Simulation summary

r2SCAN predicts that a sheet of SnSeTe has an electronic density of states near the Fermi level (within about 0.2 eV) of 0.696 states/eV per atom.